Calculated properties

Q: What does HISS give for the (010) facet of boron trioxide-II (t_film = 9.2 Å)?
A: The computed band gap is 9.5 eV.
In experiments on bulk B2O3 (amorphous), the optical gap is 7.2 eV (UV absorption edge).

Q: What does DFT (r2SCAN) give for hexagonal Sn₃Rh₂RuU₃ (space group P-6, #174)?
A: The computed band gap is 0.0 eV.